Calculated properties

Se1 V2 in P4/nmm, two-dimensional (2D) nanosheet, 2-layer stack; HISS+SOC; density of states within about 0.2 eV of the Fermi energy 0.444 states/eV per atom
Nb2Te3 in C2/m; hybrid DFT (HSE06); density of states within about 0.2 eV of the Fermi energy 0.392 states/eV per atom
Co2 Cu1 Ru1 in P4/mmm, neutral cobalt vacancy, 32-atom supercell, referenced to the pure elements; DFT (r2SCAN); E$_f$ 1.90 eV
CdHg3Te4 in I-42m; B3LYP; V/N 37.8 Å3/atom
Al1 K1 S2 in C2, neutral sulfur vacancy (4-fold site), simulation box of 32 atoms; DFT (r2SCAN); average nearest-neighbor outward relaxation at the defect site -0.196 Å; maximum host-atom displacement 0.622 Å
Al2 As2 Ga1 P1 (010) in Imm2, 5.9 Å thick film; DFT-PBEsol; E$_{vac}$ − E$_{CBM}$ 4.99 eV
Cd1 Li8 N4 Zn1 in P2/m; DFT-PBEsol; electron band mass 0.59 m_e
Hf2 Pt3 (001) in I4/mmm, 14.6 Å thick film; N12; work function Φ 4.76 eV
Fe2 Mn1 Ni1 in P4mm; PBEsol+SOC; density of states within about 0.2 eV of the Fermi energy 1.346 states/eV per atom; maximum site-projected spin moment 2.007 μB; maximum absolute local orbital moment 0.046 μB
Nb3Pd in Pm-3n, neutral Pd vacancy, 32-atom cell, Nb-rich; PET-OMAD-S (machine-learned potential); E$_f$ 2.81 eV
Ga1 Ni4 Zn3 in Pmma, neutral gallium vacancy, 32-atom supercell, referenced to the pure elements; SevenNet-0 (machine-learned potential); E$_f$ 2.12 eV
Au2 Cu1 Mg3 Y3 in P31m, neutral gold vacancy, 27-atom supercell, referenced to the pure elements; SOGGA11 (remark: doubtful: it includes the strain energy of another functional's geometry); E$_f$ 2.40 eV
SrNbNO2 in P4mm; HISS; theoretical largest gap near E$_F$ 3.844 eV; theoretical E$_{LUMO}$ − E$_{HOMO}$ 3.844 eV; vs observed: SrNbNO2 (perovskite): optical gap = 1.8 eV (powder, approximate value)
Cu1 Ni2 Zr1 (100) in I4/mmm, 3.8 Å thick film; HSE03+SOC; theoretical band gap 0.00 eV
Au2 Ba1 Sn1 Sr1 in C2; r2SCAN+rVV10 (remark: doubtful: it includes the strain energy of another functional's geometry); formation energy referenced to the Immm phases of Ba$_2$Au$_2$Sn and Sr$_2$Au$_2$Sn 10.62 meV per atom
Ge1 In4 S10 Si1 in P1; AK13 (remark: doubtful); harmonic mean of the directional hole effective masses 1.619 m_e
Au2 In1 Sb1 in Cm; hybrid DFT (HSE06); theoretical band gap 0.00 eV
LiScSi2O6 in C2/c, (001) surface, 5.0 Å film; DFT (r2SCAN); E$_{vac}$ − E$_{CBM}$ 2.79 eV
C3 Nb4 V2 (10$\bar{1}$0) in P31m, 18.2 Å thick film; HISS; density of states within about 0.2 eV of the Fermi energy 0.337 states/eV per atom
Ag1 Ga1 O8 Se2 in C2/m, neutral oxygen vacancy (site 1 of 3), simulation box of 48 atoms; DFT-PBEsol; theoretical largest gap near E$_F$ 0.992 eV; theoretical E$_{LUMO}$ − E$_{HOMO}$ 0.992 eV
Bi2 Ca2 Cd1 in Cmc2$_1$; PET-OMAD-S (machine-learned potential); V/N 30.0 Å3/atom
As1 C2 Sb1 Ta4 (11$\bar{2}$0) in P$\bar{6}$m2, 8.3 Å thick film; hybrid DFT (HSE06) (remark: doubtful: it includes the strain energy of another functional's geometry); surface energy 2.29 J/m²
C2 Cr3 Mo1 in Fmm2; DFT (r2SCAN); V/N 9.7 Å3/atom
ZnV2O4 in R3m; hybrid DFT (HSE06) (remark: doubtful); theoretical largest gap near E$_F$ 2.194 eV